In2LuAlSe4S2 (P1, #1) was studied in r2SCAN meta-GGA, where its effective mass of electrons equals 0.18 m0.
Within HISS, NaLi3Be2Te4 (Cm, #8) is found to have an effective mass of electrons of 0.66 m0.
Within DFT (PBEsol), KCaBiI6 (P312, #149) is found to have an effective mass of electrons of 0.88 m0.
CdZn5Se3Te3 (P3m1, #156) was studied in r2SCAN meta-GGA, where its effective mass of electrons equals 0.12 m0.
V4Rh4Ga2BiSb (I-4) was studied in r2SCAN+rVV10 (remark: doubtful), where its effective mass of electrons equals 0.44 m0.
LiAgGa2S4 (I-4) was studied in SG4, where its effective mass of electrons equals 0.23 m0.
LiZrRuBi (F-43m, #216) was studied in TASK, where its effective mass of electrons equals 0.29 m0.
InAl4As4Sb (R3m, #160) was studied in optB86b-vdW, where its effective mass of electrons equals 0.08 m0.
Within BLYP, barium hexafluoroplumbate(IV) (R-3, #148) is found to have an effective mass of electrons of 0.78 m0.
Within HLE16, Mg2SiTe2Se2 (Fmm2, #42) is found to have an effective mass of electrons of 1.08 m0.
Mg2SnHg3Se3Te3 (Cm, #8) was studied in DFT (PBEsol), where its effective mass of electrons equals 0.08 m0.
Within r2SCAN meta-GGA, La3YB4S12 (Pm, #6) is found to have an effective mass of electrons of 2.02 m0.